When Ge1 Si1 Sn1 [P3m1] (+1% biaxial strain in the (0001) plane) is calculated with GFN1-xTB (tight binding), the strain energy Es is 1.704 meV/atom and the mean biaxial stress (tension positive) is 1.090 GPa.
When Al1 Cd1 Cu1 S3 [Cm] (+1% biaxial strain in the (001) plane) is calculated with optB88-vdW, the strain energy Es is 1.134 meV/atom and the mean biaxial stress (tension positive) is 0.836 GPa.
We ran PBEsol+D3 on Ba2 F6 Mg1 [I4/mmm] (-0.75% biaxial strain in the (001) plane) and found that its strain energy Es is 0.663 meV/atom and its mean biaxial stress (tension positive) is -0.971 GPa.
When MnP-type nickel germanide (+1.5% uniaxial strain along [010]) is calculated with SevenNet-0 (machine-learned potential), the strain energy Es is 0.426 meV/atom and the axial stress under uniaxial loading (tensile positive) is 0.698 GPa.
We ran DFT-r2SCAN on antiperovskite Ca3SnO [Pm-3m] (+1.5% biaxial strain in the (111) plane, other dimensions held) and found that its strain energy Es is 4.804 meV/atom and its mean biaxial stress (tension positive) is 2.214 GPa.
We ran r2SCAN+D3(BJ) on InSe [C2/m] (-1.5% biaxial strain in the (100) plane) (remark: doubtful: it relaxed to a cell whose proportions differ from the given one's by over 8%) and found that its strain energy Es is 2.144 meV/atom and its mean biaxial stress (tension positive) is -0.875 GPa.
When lead telluride [P63/mmc] (+1.6% uniaxial strain along [11-20]) is calculated with GAM, the strain energy Es is 0.957 meV/atom and the axial stress under uniaxial loading (tensile positive) is 0.526 GPa.
When beta-gallium(II) sulfide [P63/mmc] (+1.12% shear strain between [1-100] and [11-20]) is calculated with r2SCAN+D3(BJ), the strain energy Es is 0.383 meV/atom and the shearing stress is 0.511 GPa.